## Sc3MgPd4 (R-3m, #166)
DFT-r2SCAN results
mean Bader atomic volume of scandium: 10.7 Å3
mean Bader atomic volume of magnesium: 6.0 Å3
mean Bader atomic volume of palladium: 25.3 Å3

## Mg2CuZn2 (Pmmn, #59)
DFT-r2SCAN results
mean Bader atomic volume of magnesium: 6.8 Å3
mean Bader atomic volume of copper: 19.3 Å3
mean Bader atomic volume of zinc: 23.6 Å3

## Cu2MgSnTe4 (I-4, #82)
r2SCAN+rVV10 results
mean Bader atomic volume of copper: 17.1 Å3
mean Bader atomic volume of magnesium: 7.6 Å3
mean Bader atomic volume of tin: 26.6 Å3
mean Bader atomic volume of tellurium: 41.9 Å3

## Rb2SrP2O6 (C2/m, #12)
DFT-r2SCAN results
mean Bader atomic volume of rubidium: 25.2 Å3
mean Bader atomic volume of strontium: 17.0 Å3
mean Bader atomic volume of phosphorus: 5.4 Å3
mean Bader atomic volume of oxygen: 17.7 Å3

## ReS2O9Cl (P-1, #2)
r2SCAN+rVV10 results
mean Bader atomic volume of rhenium: 9.8 Å3
mean Bader atomic volume of sulfur: 3.8 Å3
mean Bader atomic volume of chlorine: 28.9 Å3
mean Bader atomic volume of oxygen: 15.7 Å3

## Sc4Ru5Al (P4/mmm, #123)
DFT-r2SCAN results
mean Bader atomic volume of scandium: 9.9 Å3
mean Bader atomic volume of ruthenium: 22.2 Å3
mean Bader atomic volume of aluminum: 6.4 Å3

## Ba3MnNpS6 (R-3c, #167)
r2SCAN+rVV10 results
mean Bader atomic volume of barium: 26.0 Å3
mean Bader atomic volume of manganese: 11.3 Å3
mean Bader atomic volume of neptunium: 20.5 Å3
mean Bader atomic volume of sulfur: 29.1 Å3

## Li5Ni3Sn2O10 (P-1)
r2SCAN+U results
mean Bader atomic volume of lithium: 3.0 Å3
mean Bader atomic volume of nickel: 8.3 Å3
mean Bader atomic volume of tin: 9.6 Å3
mean Bader atomic volume of oxygen: 12.9 Å3

## Sr2CuZn6Al (R-3m, #166)
DFT-r2SCAN results
mean Bader atomic volume of strontium: 21.4 Å3
mean Bader atomic volume of copper: 17.2 Å3
mean Bader atomic volume of zinc: 21.0 Å3
mean Bader atomic volume of aluminum: 19.4 Å3

## Sc2FeGa (P4/mmm, #123)
DFT-r2SCAN results
mean Bader atomic volume of scandium: 11.7 Å3
mean Bader atomic volume of iron: 22.4 Å3
mean Bader atomic volume of gallium: 25.1 Å3

## La2MnInS5 (Cmc21, #36)
DFT-r2SCAN results
mean Bader atomic volume of lanthanum: 21.0 Å3
mean Bader atomic volume of manganese: 12.9 Å3
mean Bader atomic volume of indium: 18.7 Å3
mean Bader atomic volume of sulfur: 26.5 Å3

## Ca2Ni2Si (Immm, #71)
DFT-r2SCAN results
mean Bader atomic volume of calcium: 14.2 Å3
mean Bader atomic volume of nickel: 20.9 Å3
mean Bader atomic volume of silicon: 23.1 Å3

## CsLi2TlCl6 (Cm, #8)
r2SCAN+rVV10 results
mean Bader atomic volume of cesium: 37.4 Å3
mean Bader atomic volume of lithium: 3.7 Å3
mean Bader atomic volume of thallium: 18.0 Å3
mean Bader atomic volume of chlorine: 32.8 Å3

## NiRhB (C2/m)
DFT-r2SCAN results
mean Bader atomic volume of nickel: 9.9 Å3
mean Bader atomic volume of rhodium: 13.5 Å3
mean Bader atomic volume of boron: 6.5 Å3

## AuSn4Te2Se (P2/m)
r2SCAN+rVV10 results
mean Bader atomic volume of gold: 27.1 Å3
mean Bader atomic volume of tin: 23.3 Å3
mean Bader atomic volume of tellurium: 34.9 Å3
mean Bader atomic volume of selenium: 28.2 Å3

## Ho2Si2O7 (Pnma, #62)
DFT-r2SCAN results
mean Bader atomic volume of holmium: 13.0 Å3
mean Bader atomic volume of silicon: 2.8 Å3
mean Bader atomic volume of oxygen: 15.2 Å3